Formula  Space group  Method  Remark  ΔE_f [eV atom⁻¹]
Li₉Mg₂GeO₃  P3̄m1  r²SCAN  -  -1.01
In₂Cu₃  R3̄m  rVV10  doubtful: it relaxed to a cell whose proportions differ from the given one's by over 8%  0.24
Fe₂PdPtTe₈  C2/m  MACE-MPA-0 (machine-learned potential)  -  -0.25
SbPbF7  P-1  LDA  doubtful: it includes the strain energy of another functional's geometry  -2.34